MoNbTaW5 (R3m) (-1.6% biaxial strain in the (0001) plane) was studied in PBEsol, where its mean atomic volume equals 15.8 A^3/atom.